Simulation summary

At the r2SCAN+rVV10 level, CaLaY₂Bi₄ in P2/m shows an unscreened Drude plasma frequency ħω_p of 2.70 eV, a smallest principal value of unscreened ħω_p of 2.43 eV, a position of the lowest plasmon resonance of 12.97 eV, a percentage of solar radiation absorbed by an opaque slab of 61 %, a daylight transmittance of a 10 nm film of 45 % and an energy width ΔE of the hyperbolic window of 0.00 eV. At the DFT (r2SCAN) level, V₅Si₃B in P6₃/mcm shows an unscreened Drude plasma frequency ħω_p of 2.94 eV, a smallest principal value of unscreened ħω_p of 2.74 eV, a position of the lowest plasmon resonance of 21.43 eV, a −Re(ε)/Im(ε) at a wavelength of 633 nm of 0.00, a percentage of solar radiation absorbed by an opaque slab of 42 % and a daylight transmittance of a 10 nm film of 25 %. At the DFT (r2SCAN) level, Ti4Ir5Al in P4/mmm shows an unscreened Drude plasma frequency ħω_p of 4.96 eV, a smallest principal value of unscreened ħω_p of 1.55 eV, a position of the lowest plasmon resonance of 16.54 eV, a percentage of solar radiation absorbed by an opaque slab of 43 %, a daylight transmittance of a 10 nm film of 23 % and an energy width ΔE of the hyperbolic window of 0.12 eV. According to DFT (r2SCAN), Ta₄InSiC₂ in P6̄m2 has an unscreened Drude plasma frequency ħω_p of 3.82 eV, a smallest principal value of unscreened ħω_p of 2.38 eV, a position of the lowest plasmon resonance of 20.72 eV, a percentage of solar radiation absorbed by an opaque slab of 45 %, a daylight transmittance of a 10 nm film of 25 % and an energy width ΔE of the hyperbolic window of 0.00 eV. According to DFT (r2SCAN), HfTaFe₂ in Fm3̄m has an unscreened Drude plasma frequency ħω_p of 3.98 eV, a position of the lowest plasmon resonance of 20.35 eV, a percentage of solar radiation absorbed by an opaque slab of 44 %, a daylight transmittance of a 10 nm film of 18 % and an average imaginary part of the interband relative permittivity (800–2500 nm) of 29. According to DFT (r2SCAN), Nb2Se in C2/m has an unscreened Drude plasma frequency ħω_p of 2.45 eV, a smallest principal value of unscreened ħω_p of 2.14 eV, a position of the lowest plasmon resonance of 21.85 eV, a percentage of solar radiation absorbed by an opaque slab of 43 %, a daylight transmittance of a 10 nm film of 22 % and an energy width ΔE of the hyperbolic window of 0.00 eV. At the r2SCAN+rVV10 level, Ca₂Zn₂I in P6₃/mmc shows an unscreened Drude plasma frequency ħω_p of 3.64 eV, a smallest principal value of unscreened ħω_p of 0.73 eV, a position of the lowest plasmon resonance of 12.94 eV, a percentage of solar radiation absorbed by an opaque slab of 48 %, a daylight transmittance of a 10 nm film of 50 % and an energy width ΔE of the hyperbolic window of 0.69 eV. At the DFT (r2SCAN) level, Sc₂Ru₃Ir in P6₃/mmc shows an unscreened Drude plasma frequency ħω_p of 4.00 eV, a smallest principal value of unscreened ħω_p of 3.74 eV, a position of the lowest plasmon resonance of 9.95 eV, a −Re(ε)/Im(ε) at a wavelength of 633 nm of 0.20, a percentage of solar radiation absorbed by an opaque slab of 35 % and a daylight transmittance of a 10 nm film of 12 %. At the DFT (r2SCAN) level, RhGaAl in I4mm shows an unscreened Drude plasma frequency ħω_p of 4.81 eV, a smallest principal value of unscreened ħω_p of 4.35 eV, a position of the lowest plasmon resonance of 1.01 eV, an interband absorption edge of 1.01 eV, a transparency window width above the plasmon energy of 0.00 eV and a percentage of solar radiation absorbed by an opaque slab of 54 %. According to DFT (r2SCAN), TiCr₂B₄ in Immm has an unscreened Drude plasma frequency ħω_p of 2.90 eV, a position of the lowest plasmon resonance of 10.19 eV, a −Re(ε)/Im(ε) at a wavelength of 633 nm of 0.03, a percentage of solar radiation absorbed by an opaque slab of 43 %, a daylight transmittance of a 10 nm film of 26 % and an average imaginary part of the interband relative permittivity (800–2500 nm) of 42. At the DFT (r2SCAN) level, LaNi2Sn2 in P21/m shows an unscreened Drude plasma frequency ħω_p of 4.14 eV, a smallest principal value of unscreened ħω_p of 3.48 eV, a position of the lowest plasmon resonance of 13.63 eV, a −Re(ε)/Im(ε) at a wavelength of 633 nm of 0.02, a percentage of solar radiation absorbed by an opaque slab of 45 % and a daylight transmittance of a 10 nm film of 37 %. At the DFT (r2SCAN) level, CuTe in C2/m shows an unscreened Drude plasma frequency ħω_p of 4.47 eV, a smallest principal value of unscreened ħω_p of 3.14 eV, a position of the lowest plasmon resonance of 3.13 eV, a transparency window width above the plasmon energy of 0.00 eV, a −Re(ε)/Im(ε) at a wavelength of 633 nm of 0.66 and a percentage of solar radiation absorbed by an opaque slab of 50 %.